Calculated properties

PBEsol predicts that GaScSi2O7 in C2 (remark: doubtful: the cell and its end members may not have kept one structure) has an excess enthalpy over a mechanical mixture of C2/m Sc2Si2O7 and C2/m Ga2Si2O7 of 5.253 meV atom⁻¹.